Calculated properties

Task: estimate the r²SCAN+D3(BJ) result for GeSeS (Pc, No. 7) (1 + 1 superlattice).
Answer: directional harmonic mean hole mass ⟨1/m_h*⟩⁻¹ 0.548 m_e

Task: estimate the PBEsol result for SrLaCuSTe2 (Cmcm).
Answer: formation energy -1.39 eV per atom

Task: estimate the HSE06+D3(BJ) result for AuSF (C2/m, No. 12).
Answer: volume per atom 17.8 A^3/atom

Task: estimate the PBEsol result for SrPd2GaSi (P4/nmm, No. 129).
Answer: formation energy -0.77 eV per atom

Task: estimate the PBEsol result for fluorite-type SnO2 (Fm-3m, No. 225).
Answer: electronic DOS in a window of about ±0.4 eV centered on the Fermi energy 0.307 states/eV per atom

Q: What does r2SCAN give for ordered Ta0.5Nb0.5B2 (P6/mmm, No. 191) (1 + 1 superlattice)?
A: The formation energy is -0.72 eV per atom.

Q: What does PBEsol give for TlRbLi2TeSe (Pm, No. 6) (2 + 2 superlattice) (remark: doubtful)?
A: The directional harmonic mean hole mass ⟨1/m_h*⟩⁻¹ is 0.559 m_e.

Q: What does HSE06 give for Ir4In3Pb3 (P2/m, No. 10) (1 + 1 superlattice)?
A: The formation energy is -0.01 eV per atom.